crystal, space group, system, functional, remark, result
ZnY2Pd3, P4/mmm, -, SG4, -, cell volume per atom 18.4 Å^3/atom
InTe2, P-3m1, biaxially strained by -1% in the (10-10) plane, LDA, -, electronic density of states near the Fermi level (within about 0.2 eV) 0.517 states/eV per atom; Fermi-surface average of vF 8.414 10⁵ m/s; energy relative to the unstrained structure 1.276 meV/atom; average in-plane stress (tensile positive) -0.716 GPa
Rb2CsRhF6, Fm-3m, -, PET-MAD-S 1.6+D3(BJ) (machine-learned potential), -, cell volume per atom 20.5 Å^3/atom
Ni5Si, Cmmm, biaxially strained by -0.8% in the (001) plane, PET-OMat-S (machine-learned potential), -, energy relative to the unstrained structure 1.050 meV/atom; average in-plane stress (tensile positive) -2.002 GPa
HfTi4N5, I4/mmm, "+2.25% uniaxial strain along [110], other dimensions held", PBEsol, -, electronic density of states near the Fermi level (within about 0.2 eV) 0.421 states/eV per atom; energy relative to the unstrained structure 8.902 meV/atom; σ_uniaxial (tensile > 0) 12.17 GPa
Mg2Y3Ga, P-3m1, -, r2SCAN, -, elastic tensor component C33 120.7 GPa; elastic tensor component C44 29.32 GPa; Poisson's ratio (Hill) 0.233; longitudinal wave velocity of the polycrystalline aggregate 4.843 km s⁻¹; shear sound speed (polycrystalline) 2.859 km s⁻¹; θD from the mean sound velocity 320.1 K
ordered Ta0.5Nb0.5C, P-6m2, -, r2SCAN, without LO-TO splitting, highest optical phonon frequency at Γ 734 cm-1
Fe7Ni, Pmmm, -, HSE06, -, electronic density of states near the Fermi level (within about 0.2 eV) 0.365 states/eV per atom; spin polarisation of the electronic states near the Fermi level -34.34 %; highest spin moment of any atom 3.215 Bohr magnetons